Simulation summary

Within r2SCAN meta-GGA, the (11-20) surface of BaTiO3 [P63/mmc] (ending in half a plane of O over O) is found to have a mean in-plane tensile surface stress of -0.5 N/m. The (001) surface of BaRh2Si9 [C2/c] (ending in Si over 2 Si) was studied in r2SCAN meta-GGA, where its mean in-plane tensile surface stress equals -0.2 N/m. Co₄TbB₄ (101) [P4₂/nmc, tetragonal] (terminated by half a plane of Tb₂B₂, with Co, Co₂B₃, Co, Co, Co₂B₃, Co, Tb₂B₂ and Co beneath) was studied in r2SCAN meta-GGA, where its mean in-plane tensile surface stress equals 3.6 N/m. A (010)-oriented surface of Sr$_{4}$CoHfO$_{8}$ [No. 65] (terminated by O over O and 2 Sr) was studied in r2SCAN+U, where its mean in-plane tensile surface stress equals 1.4 N/m. A (010)-oriented surface of Y$_{7}$In$_{3}$N$_{2}$ [No. 65] (terminated by Y over In) was studied in r2SCAN meta-GGA, where its mean in-plane tensile surface stress equals 0.4 N/m. The (101) surface of YCuSb2 [P4/nmm] (ending in Sb over CuSb) was studied in r2SCAN meta-GGA, where its mean in-plane tensile surface stress equals 1.5 N/m. The (001) surface of BaPd4B [Pnma] (ending in Pd over Ba) was studied in r2SCAN meta-GGA, where its mean in-plane tensile surface stress equals 0.5 N/m. Within r2SCAN+rVV10, a (110)-oriented surface of Ba$_{4}$Bi$_{3}$ [No. 220] (terminated by a half-occupied layer of Ba over Bi) is found to have a mean in-plane tensile surface stress of -0.6 N/m. Within r2SCAN meta-GGA, the (10-10) surface of Mg3PdAu2Ga3 [P-62m] (ending in Mg over Au) is found to have a mean in-plane tensile surface stress of 1.2 N/m. Within r2SCAN meta-GGA, a (100)-oriented surface of TaAgAu [No. 129] (terminated by a half-occupied layer of TaAgAu over TaAgAu) is found to have a mean in-plane tensile surface stress of 1.4 N/m. A (110)-oriented surface of NaCl-type gallium telluride (terminated by GaTe over GaTe) was studied in r2SCAN meta-GGA, where its mean in-plane tensile surface stress equals 1.3 N/m. Within r2SCAN meta-GGA, the (101) surface of MoSi2-type Ti2Pd [I4/mmm] (ending in Ti over Pd) is found to have a mean in-plane tensile surface stress of 3.0 N/m. Within r2SCAN meta-GGA, the (110) surface of La5Ni6In11 [Cmmm] (ending in half a plane of In over La and Ni) is found to have a mean in-plane tensile surface stress of 1.2 N/m. Within r2SCAN meta-GGA, a (201)-oriented surface of Sc$_{3}$S$_{4}$ [No. 12] (terminated by S over Sc) is found to have a mean in-plane tensile surface stress of 1.3 N/m. Within r2SCAN meta-GGA, a (01$\bar{1}$2)-oriented surface of Sc$_{4}$PdPt$_{2}$ [No. 166] (terminated by a half-occupied layer of Pd over 2 Sc) is found to have a mean in-plane tensile surface stress of 2.1 N/m. Within r2SCAN+rVV10, the (10-11) surface of Sb3Se4 [R-3m] (ending in Sb over Se, Se, Sb and Se) is found to have a mean in-plane tensile surface stress of 1.0 N/m. Within r2SCAN meta-GGA, a (001)-oriented surface of PrRuSn [No. 62] (terminated by Pr over Sn) is found to have a mean in-plane tensile surface stress of 0.9 N/m. A (011)-oriented surface of YSc$_{5}$In$_{6}$ [No. 71] (terminated by a half-occupied layer of Y over In) was studied in r2SCAN meta-GGA, where its mean in-plane tensile surface stress equals 0.7 N/m. Within r2SCAN+U+rVV10, a (010)-oriented surface of Cs$_{5}$FeO$_{4}$ [No. 14] (terminated by Cs over Cs and Cs) (remark: The ionisation energy lies outside the usual range, so it may be wrong) is found to have a mean in-plane tensile surface stress of 0.4 N/m. A (01$\bar{1}$2)-oriented surface of Ni$_{3}$Pb$_{2}$S$_{2}$ [No. 166] (terminated by a half-occupied layer of NiPb$_{2}$ over S) was studied in r2SCAN meta-GGA, where its mean in-plane tensile surface stress equals 0.9 N/m. A (10$\bar{1}$)-oriented surface of FeB$_{4}$O$_{7}$ [No. 11] (terminated by O over B) was studied in r2SCAN+U, where its mean in-plane tensile surface stress equals 2.8 N/m. A (100)-oriented surface of antiperovskite SrPt$_{3}$P (terminated by a half-occupied layer of SrPtP over 2 Pt) was studied in r2SCAN meta-GGA, where its mean in-plane tensile surface stress equals 1.3 N/m. Within r2SCAN meta-GGA, the (111) surface of B2 YRh [Pm-3m] (ending in half a plane of Rh over Y) is found to have a mean in-plane tensile surface stress of 2.2 N/m. A (012)-oriented surface of hexavanadium tridecaoxide (V$_{6}$O$_{13}$) [No. 69] (terminated by VO over O and VO) was studied in r2SCAN meta-GGA, where its mean in-plane tensile surface stress equals 2.1 N/m.